Simulation summary

## NiAs-type AlP in P63/mmc, Ag substituting for Al, 1 in 24
PBEsol results
density of states N(E) averaged over approximately EF ± 0.4 eV: 0.240 states/eV per atom

## ordered Zr0.5Ti0.5Te2 in P2/m, Sc_Ti, 1/4 substitution
r2SCAN+D3(BJ) results
density of states N(E) averaged over approximately EF ± 0.4 eV: 0.266 states/eV per atom

## La5Cu2Bi in I4/mcm, Sb_Bi, 1/4 substitution
r2SCAN+rVV10 results
density of states N(E) averaged over approximately EF ± 0.4 eV: 1.104 states/eV per atom

## SrAg9Zn3 in C2/m, O_i⁰, 26 atoms/cell
PBEsol results
remark: doubtful: it relaxed to a cell whose proportions differ from the given one's by over 8%
density of states N(E) averaged over approximately EF ± 0.4 eV: 0.309 states/eV per atom